Computed values

r2SCAN+rVV10 predicts that a free-standing (10-10) film of 4 cation layers cut from hexagonal (P-3m1) La2O3 (indexed on a 3.9 × 3.9 × 6.1 Å cell, bare) (remark: not checked against measurements; it may have no barrier to the lower form; only metastable) has a tensile surface stress along the 3.93 Å in-plane lattice vector (compression negative) of 3.49 N/m, a surface stress component perpendicular to the 3.93 Å axis (positive in tension) of -0.77 N/m and an absolute shear surface stress along the 3.93 Å lattice vector of 0.34 N/m.